Computed values

the reaction H2O2* → OOH* + H* on Rh(111) precovered with 11.9 O per nm², 1.01 nm² cell | harmonic transition-state theory on optB88-vdW//rev-vdW-DF2 (remark: the same calculation in rev-vdW-DF2 missed its lab check on clean surfaces' barriers; the layer rearranges into a higher form than its reference, and a lower one may exist; an adsorbed state may be short-lived) | log10 of the backward rate constant in s⁻¹ (300 °C, per site at unit coverages) 12.6
reaction EtCpH* → (EtCp)* + H* on Si-terminated NiSi2(111) precovered with 13.0 Si per nm², 1.15 nm² cell, EtCpH: 1-ethylcyclopentadiene | harmonic transition-state theory on r2SCAN+rVV10//rev-vdW-DF2 (remark: the same calculation in rev-vdW-DF2 missed its lab check on clean surfaces' barriers; the surface itself rearranges; the layer rearranges into a higher form than its reference, and a lower one may exist; the barrier may be too high, as the path starts above the reactants' lowest state) | log10 of the backward rate constant in s⁻¹ (300 °C, per site at unit coverages) 2.5
dissociation of adsorbed HCOOH into adsorbed HCOO and H on CH$_{2}$CHCH$_{2}$-precovered Ru(0001) (2.9 CH$_{2}$CHCH$_{2}$ per nm²), surface cell area 1.02 nm² | harmonic transition-state theory on RPBE//rev-vdW-DF2 | log10 of the backward rate constant in s⁻¹ (300 °C, per site at unit coverages) 4.6
dissociation of adsorbed cyclo[C(CHCH$_{3}$)CHCHCHCH] into cyclo[C(CCH$_{3}$)CHCHCHCH]* and H* on Co/Si-terminated CoSi$_{2}$(110) | harmonic transition-state theory on rev-vdW-DF2 (remark: this method missed its lab check on barriers; the surface itself rearranges) | log10 of the backward rate constant in s⁻¹ (300 °C, per site at unit coverages) 3.9
reaction Mo(PhMe)2* + O* → Mo(cyclo[C(CH2)CHCHCHCHCH])(PhMe)* + OH* on Mo(110) | harmonic transition-state theory on r2SCAN+rVV10//rev-vdW-DF2 (remark: the same calculation in rev-vdW-DF2 missed its lab check on barriers; an adsorbate's ring lies on the surface, and has nearly left its metal) | log10 of the backward rate constant in s⁻¹ (300 °C, per site at unit coverages) -21.6
reaction of adsorbed CH$_{3}$OH with adsorbed F to give adsorbed CH$_{3}$O and adsorbed HF on Ir(211) pre-covered with 12.8 F atoms per nm², surface cell area 1.09 nm² | harmonic transition-state theory on rev-vdW-DF2 (remark: this method missed its lab check on clean surfaces' barriers; the layer rearranges into a higher form than its reference, and a lower one may exist; an adsorbed state may be short-lived) | log10 of the backward rate constant in s⁻¹ (300 °C, per site at unit coverages) 13.1
formation of Mo(CO)4* and CO* from Mo(CO)5* on the Mo/N-terminated (001) facet of β-phase Mo2N | harmonic transition-state theory on RPBE//rev-vdW-DF2 (remark: a bond is so stretched that an adsorbate may be little more than its pieces; a ligand is bound by another atom than usual; only an estimate, as no saddle converged) | log10 of the backward rate constant in s⁻¹ (300 °C, per site at unit coverages) 13.1
the reaction IrCl* → Ir* + Cl* on Al/Ir-terminated IrAl(110) precovered with 6.8 Al(CH3) per nm², 1.02 nm² cell | harmonic transition-state theory on rev-vdW-DF2 (remark: this method missed its lab check on clean surfaces' barriers; the layer rearranges into a higher form than its reference, and a lower one may exist; an adsorbed state may be short-lived; only an estimate, as no saddle converged) | log10 of the backward rate constant in s⁻¹ (300 °C, per site at unit coverages) 11.4